* bare Cu(111), reaction SiCl4 → SiCl3* + Cl* (dissociative adsorption), 0.88 nm² cell: r2SCAN+rVV10 q_Bader of the reacting Si atom at the TS 2.63 e, q_Bader of the reacting Cl atom at the TS -0.72 e
* amorphous multicomponent oxide with In, Ga and Zn cations in a mole ratio of 2:3:1, O atom (bonded to 3 In and 1 Ga; 2.55 Å from the defect) at an O vacancy holding one H (charge +1; as H on metal; the missing O was bonded to 3 In and 1 Ga; nearest metals In at 2.3 Å, In at 2.4 Å, Ga at 2.4 Å, In at 2.5 Å and Ga at 2.8 Å): DFT-r2SCAN (remark: not checked against measurements; a learned potential made the glass; without the cell's charged background, about 0.2 eV higher per unit of positive charge; with the core hole its sign may differ) initial-state O 1s binding energy relative to the average for oxygen in the defect-free film 0.13 eV, initial-state ΔBE(O 1s) vs. the same atom without the defect 0.20 eV